Calculated properties

When Ge3Si5B20 (P1) is calculated with r2SCAN, the magnetic moment per atom is 0.0 μB per atom. When tetragonal K<sub>5</sub>(CN<sub>2</sub>)<sub>2</sub>Br (#139) is calculated with r²SCAN+rVV10, the magnetic moment per atom is 0.0 μB per atom. We ran r2SCAN on Ni5Pt4 (I4/mmm) and found that its magnetic moment per atom is 0.7 μB per atom. We ran r²SCAN+rVV10 on Ta2O5 (Cmmm) and found that its magnetic moment per atom is 0.0 μB per atom. We ran HSE06 on Al2GeO5 (C2/c) and found that its magnetic moment per atom is 0.0 μB per atom. We ran r2SCAN on monoclinic YAl<sub>7</sub>N<sub>8</sub> (#8) and found that its magnetic moment per atom is 0.0 μB per atom. When monoclinic Sc<sub>2</sub>CoGe<sub>6</sub> (#12) is calculated with r2SCAN, the magnetic moment per atom is 0.0 μB per atom. We ran r2SCAN on tetragonal ordered Hf<sub>0.5</sub>Zr<sub>0.5</sub>CuSn<sub>4</sub>Sb<sub>2</sub> (#139) and found that its magnetic moment per atom is 0.0 μB per atom.